{"compound": "Al/Sc-terminated Al₃Sc(111) with adsorbed HCHO", "method": "rev-vdW-DF2", "shortest bond from adsorbate C to surface Al [Å]": 2.14, "shortest bond from adsorbate C to surface Sc [Å]": 2.40, "shortest bond from adsorbate O to surface Al [Å]": 1.86, "shortest bond from adsorbate O to surface Sc [Å]": 2.12, "longest C-H bond length within the adsorbate [Å]": 1.11, "C-O bond length within the adsorbate [Å]": 1.46}
{"compound": "CH₃N(CH)CH₂ adsorbate on RuAl(100), Al-terminated", "method": "rev-vdW-DF2", "shortest bond from adsorbate C to surface Al [Å]": 1.95, "shortest bond from adsorbate C to surface Ru [Å]": 2.38, "shortest bond from adsorbate N to surface Al [Å]": 2.06, "longest C-N bond length within the adsorbate [Å]": 1.50}